Computed values

Crystal, Space group, Theory, Remark, Formation energy [eV per atom], lab value
AlInN2, R-3m, revPBE, -, -0.14, -
A15 V3Ge, Pm-3n, LAK, doubtful: it includes the strain energy of another functional's geometry, -0.32, "formation enthalpy -141.2 kJ/mol (cubic, 298 K)"
TiAl2Ru3, P4/mmm, r²SCAN, -, -0.80, -
Re3Ga, Pm-3n, PBEsol, -, 0.26, -
AgNiAl3, P3m1, RPBE, doubtful: it includes the strain energy of another functional's geometry, -0.27, -
Ga2AlP2N, I-4m2, PBEsol, -, -0.34, -
Ti2VB6, R-3m, PBEsol, -, -1.01, -
AuInBi, P4/nmm, SevenNet-0 (machine-learned potential), -, -0.14, -
Pt3Cd, Pm-3m, PBE, -, -0.18, -
ZrHf3C4, Pmmm, MS2, doubtful: it includes the strain energy of another functional's geometry, -0.98, -
Cu3Sn, Pm-3m, PBEsol, -, 0.02, Cu3Sn (phase not stated): formation enthalpy -30.1 kJ/mol
IrCuAl2, P4/mmm, PET-OMat-S (machine-learned potential), -, -0.57, -
TiTaC2, P4/mmm, r²SCAN, -, -0.96, -
Au2AgIn, P3m1, r²SCAN, -, 0.00, -
TaSiC2, P3m1, PET-MAD-S 1.6 (machine-learned potential), -, -0.11, -
WGeTi, I4mm, PBEsol, -, -0.26, -